Compound; Space group; System; Functional; Remark; Result
transition state of the gas-phase protolysis Pt(CH3)3Cp + HCOOH → Pt(HCOO)(CH3)2Cp + CH4; -; singlet path; ωB97X-D3(BJ); -; "Pt-C distance (breaking bond) 2.29 Å; Pt-C Mayer bond order (breaking bond) 0.48; H-O distance (breaking bond) 1.25 Å; H-O Mayer bond order (breaking bond) 0.44; Pt-O distance (forming bond) 2.19 Å; Pt-O Mayer bond order (forming bond) 0.34"
IrCl(CO)3 + Si2H6 → Ir(SiH3)2Cl(CO)3 (gas phase, oxidative addition); -; -; ωB97M-V//ωB97X-D3(BJ); this method missed its lab check on transition metals' reaction enthalpies; "reaction enthalpy at 298 K -110.2 kJ/mol; Gibbs energy of reaction at 100 °C and 1 bar -47.8 kJ/mol; Gibbs energy of reaction at 200 °C and 1 bar -30.4 kJ/mol; Gibbs energy of reaction at 300 °C and 1 bar -13.2 kJ/mol; Gibbs energy of reaction at 400 °C and 1 bar 4.0 kJ/mol"
monoclinic gallium(III) oxide; -; Va(O) center, on the O site with 3 Ga neighbours at a mean 1.87 Å, net spin 1 μB at charge +1 and 0 μB at charge 0, in a metastable form at charge +1; HISS; "one charge is never the lowest (negative U); such values missed their lab check"; "vertical emission energy if radiative (electron capture at charge +1) 1.12 eV; vertical photoionization energy (electron release from charge 0) 4.11 eV"
Si(100)-(2×1), with one H on each dimer atom; -; reaction Si-H* + SiCl4 → Si-SiCl3* + HCl, 1.18 nm² cell, gas at 10 Pa; transition-state theory on ωB97M-V//r2SCAN+rVV10; "r2SCAN+rVV10 missed its lab check on sticking probabilities; an upper limit; other bonds change too; with estimated vibrations"; "log10 of the net rate per site in s⁻¹, ignoring competing reactions (150 °C) -21.3; log10 of the net rate per site in s⁻¹, ignoring competing reactions (250 °C) -17.2; log10 of the net rate per site in s⁻¹, ignoring competing reactions (350 °C) -14.4; log10 of the net rate per site in s⁻¹, ignoring competing reactions (450 °C) -12.3"
the reaction Mo(CH2CHCH2)4(g) + (CH3)3CNH2(g) → Mo(s) + 14/3 CH3CHCH2(g) + CH3CN(g); -; -; optB88-vdW//rev-vdW-DF2; this method missed its lab check, putting depositions too far uphill; "electronic reaction energy 0.53 eV; reaction free energy with each gas at 1 bar (200 °C) -3.28 eV; reaction free energy with each gas at 1 bar (300 °C) -4.02 eV; reaction free energy with each gas at 1 bar (400 °C) -4.74 eV"
the gas-phase dissociative ionization e⁻ + HfF2Cl → HfFCl⁺ + F + 2 e⁻; -; -; r2SCAN-D4//ωB97X-D3(BJ); not checked against measurements; thermochemical threshold energy at 0 K 14.40 eV
hafnium mononitride; Fm-3m; randomly placed Ta atoms on Hf sites, 2.9 per 100 lattice sites, or 6% of the Hf sites; r2SCAN on PBEsol geometries; -; density of states at the Fermi level 0.27 states/(eV atom)
O/Al(100) with 9.4 O atoms nm⁻² adsorbed on the originally clean surface; -; removal of one surface atom as AlO(g), 1.27 nm² cell; rev-vdW-DF2//r2SCAN+rVV10; "not checked against measurements; a rebuilt layer, which a real surface needn't reach; an upper bound"; removal energy (at the easiest site found, with any ligands taken from the surface) 6.35 eV
hydroxylated monoclinic ZrO2(-111) with 4.5 bridging OH nm⁻²; -; dimethylbis(methylcyclopentadienyl)hafnium adsorbed, 1.33 nm² cell; transition-state theory on optB88-vdW//r2SCAN+rVV10; not checked against measurements; "Arrhenius activation energy of molecular desorption (250 °C) 1.09 eV; log10 of the rate constant of molecular desorption in s⁻¹ (150 °C) 4.8; log10 of the rate constant of molecular desorption in s⁻¹ (250 °C) 7.3; log10 of the rate constant of molecular desorption in s⁻¹ (350 °C) 9.0; log10 of the rate constant of molecular desorption in s⁻¹ (450 °C) 10.2"
rutile germania; -; N(O) center, charge -1, no free-carrier scattering, 1e20 defects/cm³, averaged over directions; HSE06 (partly with r2SCAN force constants) + T-matrix and Boltzmann transport; the same calculation in r2SCAN missed its lab check on dopants that give free carriers; lattice thermal conductivity at 300 K (with only the defect's mass change) 52.4 W/(m K)
corundum (aluminum oxide); -; Cr(Al) center, net spin 1 μB at charge +2 and 2 μB at charge +1; DFT (r2SCAN); such energies were too low in their lab check; "vertical emission energy if radiative (electron capture at charge +2) 6.11 eV; vertical photoionization energy (hole release from charge +2) 1.04 eV"
the reaction cyclo[CCCH2CHCHCHCH2CH]* → cyclo[CCCH2CHCHCCH2CH]* + H* on Rh(211); -; -; harmonic transition-state theory on r2SCAN+rVV10//rev-vdW-DF2; "the same calculation in rev-vdW-DF2 missed its lab check on barriers; the slab's lower magnetic state isn't used"; "log10 of the forward rate constant in s⁻¹ (200 °C) 4.3; log10 of the forward rate constant in s⁻¹ (300 °C) 5.8; log10 of the forward rate constant in s⁻¹ (400 °C) 6.9; log10 of the backward rate constant in s⁻¹ (300 °C, per site at unit coverages) 6.9"
a-Ga-Zn-O (cation ratio Ga:Zn = 5:1); -; "Ga atom (with a share of the trapped electrons; neighbours O at 1.84, 1.87 and 1.87 Å; nearest metal Ga at 2.44 Å; 1.49 Å from the defect) at an O vacancy (charge 0; the missing O was bonded to 3 Ga; nearest metals Ga at 1.5 Å, Ga at 1.6 Å, Ga at 2.2 Å, Ga at 3.4 Å and Ga at 3.7 Å)"; HSE06 ΔSCF on r2SCAN geometries; "not checked against measurements; a learned potential made the glass"; core-level Ga 2p binding-energy shift (relative to its element's mean in the defect-free film) -0.45 eV
gas-phase dissociation HfH(NMe2)3⁻ → HfH(NMe2)2⁻ + NMe2; -; -; ωB97M-V//ωB97X-D3(BJ); "not checked against measurements; more diffuse functions might bind the anion more; the ion is at best metastable"; dissociation energy at 0 K 3.59 eV
NaCl-type Al0.75Sc0.25N with Ti on 18.8% of cation sites, compensated by 6.25% cation-site vacancies; -; stress-free, one quasi-random Al24Sc12Ti9N48 cell; DFT (LDA); not checked against measurements; lattice constant a 4.173 Å
gaseous MoF4(NH2); -; name: amidotetrafluoromolybdenum; r2SCAN-D4//ωB97X-D3(BJ); not checked against measurements; "vertical ionization energy 9.31 eV; adiabatic ionization energy 9.10 eV; vertical electron affinity 1.46 eV; adiabatic electron affinity 2.16 eV; anion vertical detachment energy 2.61 eV"